{"compound": "Sc2Ni6Si", "space_group": "P-3m1", "system": "(0001) surface, 10.6 Å film", "method": "GGA-PBEsol", "density of electronic states g(E) within roughly 0.2 eV on either side of the Fermi level [states/eV per atom]": 0.461}
{"compound": "(11-20) Mn2AuC surface", "space_group": "R-3m", "system": "4.3 Å film", "method": "GGA-PBEsol", "density of electronic states g(E) within roughly 0.2 eV on either side of the Fermi level [states/eV per atom]": 0.702, "spin polarization around the Fermi energy [%]": -9.51, "maximum spin magnetic moment on a single atom [Bohr magnetons]": 2.634}
{"compound": "(11-20) YCuP surface", "space_group": "P-6m2", "system": "7.8 Å film", "method": "r²SCAN+SOC", "density of electronic states g(E) within roughly 0.2 eV on either side of the Fermi level [states/eV per atom]": 0.675}
{"compound": "(100) PtZn3 surface", "space_group": "I4/mmm", "system": "9.5 Å film", "method": "HSE", "remark": "doubtful", "density of electronic states g(E) within roughly 0.2 eV on either side of the Fermi level [states/eV per atom]": 0.198}
{"compound": "(001) NiCuTe surface", "space_group": "P4/nmm", "system": "11.5 Å film", "method": "r²SCAN+rVV10", "density of electronic states g(E) within roughly 0.2 eV on either side of the Fermi level [states/eV per atom]": 0.595}
{"compound": "CoGaGe", "system": "thin (110)-oriented layer, about 10 Å thick (on the ordered crystal's own axes)", "method": "HSEsol", "density of electronic states g(E) within roughly 0.2 eV on either side of the Fermi level [states/eV per atom]": 0.424}
{"compound": "Au2GaSb", "space_group": "I-42d", "method": "r²SCAN", "density of electronic states g(E) within roughly 0.2 eV on either side of the Fermi level [states/eV per atom]": 0.382}
{"compound": "AgZnTe2", "system": "(110) film, about 9 Å thick, with S for the outermost Te", "method": "r²SCAN", "remark": "doubtful: the cells may differ in a second way, such as a distortion that only some of them made, so their differences needn't come from the stated change", "density of electronic states g(E) within roughly 0.2 eV on either side of the Fermi level [states/eV per atom]": 0.541}
{"compound": "Ba5Sr4Mg", "space_group": "P4/mmm", "method": "LDA", "density of electronic states g(E) within roughly 0.2 eV on either side of the Fermi level [states/eV per atom]": 1.531}
{"compound": "MnFe2Ni", "space_group": "P3m1", "system": "(11-20) surface, 7.3 Å film", "method": "HSE12s", "density of electronic states g(E) within roughly 0.2 eV on either side of the Fermi level [states/eV per atom]": 0.190, "spin polarization around the Fermi energy [%]": 48.78, "maximum spin magnetic moment on a single atom [Bohr magnetons]": 4.489}
{"compound": "(11-20) CaZnSi surface", "space_group": "P63/mmc", "system": "10.4 Å film", "method": "LDA", "density of electronic states g(E) within roughly 0.2 eV on either side of the Fermi level [states/eV per atom]": 0.284}
{"compound": "(100) TaWMo surface", "space_group": "I4mm", "system": "12.7 Å film", "method": "LDA", "density of electronic states g(E) within roughly 0.2 eV on either side of the Fermi level [states/eV per atom]": 0.821}